First-principles data

Compound	Symmetry	Case	Functional	Seebeck coefficient α with DOS-proportional scattering at an n-type carrier density of 10²⁰ cm⁻³ and 600 K [μV K⁻¹]	Seebeck coefficient at 600 K and a hole concentration of 10²⁰ cm⁻³ (scattering rate proportional to the DOS) [μV K⁻¹]
lithium barium antimonide Li4BaSb2	P63/mmc, #194	temperature: 600, bands: hse06, doping: 20	Boltzmann transport with scattering in proportion to the density of states (r2SCAN's bands fitted to HSE06's, with spin-orbit coupling)	-180	74